La$_{0.5}$Bi$_{0.5}$AlO$_{3}$/SrZr$_{0.5}$Ge$_{0.5}$O$_{3}$ on LSAT(001) by a dielectric-dependent hybrid+SOC → hole barrier from the first layer into the second 0.743 eV, theoretical first layer's gap 4.371 eV, theoretical second layer's gap 6.812 eV
PbZr$_{0.5}$Sn$_{0.5}$O$_{3}$/Ca$_{0.5}$Pb$_{0.5}$Zr$_{0.5}$Hf$_{0.5}$O$_{3}$ on Ba$_{0.5}$Ca$_{0.5}$Zr$_{0.75}$Ti$_{0.25}$O$_{3}$(001) by a dielectric-dependent hybrid+SOC (remark: this method failed a lab check: barrier for electrons) → electron barrier from the first layer into the second 1.735 eV
bcc Nb(110) on orthorhombic CaB$_{2}$O$_{4}$(101) by r2SCAN+rVV10 → shortest distance across 2.06 Å, interface dipole 1.80 eV
InAsP (56.25% P)/AlGaSb (68.75% Al) on GaSb(001) by HSE06+SOC → electron barrier from the first layer into the second 1.139 eV, hole barrier from the first layer into the second -0.448 eV, theoretical first layer's gap 0.645 eV, theoretical second layer's gap 1.335 eV
orthorhombic RuB$_{2}$(100) on Chevrel-phase Mo$_{3}$Te$_{4}$(01-12) by r2SCAN+rVV10 → work of separation 1.04 J/m², shortest distance across 2.22 Å, contact potential -0.08 eV
TaRu/Ge(100) interface by DFT-r2SCAN → interface energy 0.73 J/m²
AlP/AlGaP (12.5% Al) on AlP(001) by HSE06+SOC → electron barrier from the first layer into the second 0.484 eV, hole barrier from the first layer into the second -0.553 eV, theoretical first layer's gap 2.250 eV, theoretical second layer's gap 2.181 eV
hexagonal SrAgP(10-10) on tetragonal SnO(001) by r2SCAN+rVV10 → work of separation 0.47 J/m², shortest distance across 2.61 Å, interface dipole -0.39 eV
P-3m1 Ta2C(0001) on I-42d ZnGeAs2(110) by r2SCAN+rVV10 → shortest distance across 2.53 Å, interface dipole 0.50 eV
WRh3 on AlSb(001) by r2SCAN with HSE06 band edges (remark: this method failed its lab check) → electron barrier 1.14 eV, hole barrier 0.43 eV
trigonal GeO$_{2}$(10-11)/orthorhombic YAlO$_{3}$(100) interface by r2SCAN+rVV10 with HSE06 band edges → valence offset (film less substrate) -0.05 eV, conduction offset (film less substrate) -1.97 eV
film of CoAl(110) on Al$_{2}$O$_{3}$(100) (β-gallia structure) by r2SCAN+rVV10 with HSE06 band edges → electron barrier 2.79 eV
LaCu$_{2}$/β-Ga$_{2}$O$_{3}$(-201) interface by DFT-r2SCAN → interface energy -3.72 J/m²
a-ZrO$_{2}$ with a crystalline Ag$_{3}$Ni overlayer by DFT-r2SCAN (remark: a learned potential made the glass) → work function of the parted electrode 4.414 eV, unrelaxed work of separation 0.908 J/m²
orthorhombic V$_{2}$B$_{3}$(010) on cubic RuSi(100) by r2SCAN+rVV10 (remark: this method failed a lab check: work of separation) → work of separation 4.56 J/m²
SiGe/a-Ga$_{0.7}$Ta$_{0.3}$O$_{1.54}$N$_{0.17}$ interface by DFT-r2SCAN (remark: a learned potential made the glass; this method failed its lab check) → insulator density 5.856 g/cm³, insulator's optical permittivity 3.719
crystalline Zr3NbN4 on amorphous ZrO2 with 4.5 O/nm² between them by DFT-r2SCAN (remark: a learned potential made the glass; this method failed its lab check) → effective work function 4.217 eV
orthorhombic TlF(001) on hexagonal Ba$_{4}$Ta$_{2}$O$_{9}$(0001) by r2SCAN+rVV10 → work of separation 0.75 J/m², shortest distance across 2.45 Å, interface dipole 2.39 eV
β-(Al$_{0.625}$Ga$_{0.375}$)$_{2}$O$_{3}$/β-AlGaO$_{3}$ on β-AlGaO$_{3}$(−201) by a dielectric-dependent hybrid+SOC → electron barrier from the first layer into the second -0.213 eV, theoretical first layer's gap 6.646 eV, theoretical second layer's gap 6.335 eV
tetragonal Cu$_{2}$CdSnS$_{4}$(001) on tetragonal AlInP$_{2}$(001) [zincblende (100)] by r2SCAN+rVV10 → work of separation 1.45 J/m², shortest distance across 2.24 Å, interface dipole -0.31 eV
film of Sn(100) on ZnO(11−20) (wurtzite type) by r2SCAN+rVV10 with HSE06 band edges → electron barrier -0.05 eV
tetragonal FePt(101)/rhombohedral RbPrSe$_{2}$(10-14) by r2SCAN+rVV10 with HSE06 band edges (remark: this method failed a lab check: a barrier's change between two metals on one substrate; 4f levels left out) → electron barrier 0.71 eV, hole barrier 1.80 eV
film of Sn(100) on N-terminated Ta$_{2}$N(0001) (ε-Fe2N type) by r2SCAN+rVV10 → work of separation 0.93 J/m², work of adhesion (at most twice the metal's surface energy) 0.93 J/m², spacing 2.03 Å
MoSi$_{2}$/AlN(000-1) interface by DFT-r2SCAN → interface energy 2.80 J/m²
β-(Al$_{0.125}$Ga$_{0.875}$)$_{2}$O$_{3}$/β-Al$_{0.5}$In$_{0.25}$Ga$_{1.25}$O$_{3}$ on β-Al$_{0.5}$In$_{0.25}$Ga$_{1.25}$O$_{3}$(−201) by a dielectric-dependent hybrid+SOC → electron barrier from the first layer into the second 0.123 eV, theoretical first layer's gap 5.140 eV, theoretical second layer's gap 5.127 eV
film of Sr(111) on La$_{2}$O$_{3}$(0001) (A-type sesquioxide type) by r2SCAN+rVV10 (remark: this method failed a lab check: a work of adhesion's change between two substrates) → work of separation 0.63 J/m², work of adhesion (at most twice the metal's surface energy) 0.63 J/m²
rock-salt GdSb(100) on cubic AlSb(100) by r2SCAN+rVV10 (remark: this method failed a lab check: work of separation) → work of separation 1.18 J/m²
amorphous Si0.7Sc0.3O1.85 on GaN by r2SCAN with hybrid band edges (remark: a learned potential made the glass; this method failed a lab check: barrier for electrons) → electron barrier 3.338 eV
cubic CaF$_{2}$(111)/β-Mg$_{2}$Si(111) interface by r2SCAN+rVV10 with HSE06 band edges → valence offset (film less substrate) -7.08 eV, conduction offset (film less substrate) 1.87 eV
4H-SiC/a-Hf$_{0.7}$B$_{0.3}$O$_{1.59}$N$_{0.18}$ interface by r2SCAN with hybrid band edges (remark: a learned potential made the glass) → hole barrier 1.70 eV
orthorhombic ScAlN$_{2}$(100) [wurtzite (11-20)] on rhombohedral Ca$_{2}$AsI(10-14) by r2SCAN+rVV10 → work of separation 0.95 J/m², shortest distance across 2.39 Å, interface dipole 0.45 eV
NiSi/AlN(000-1) interface by DFT-r2SCAN → interface energy 2.04 J/m²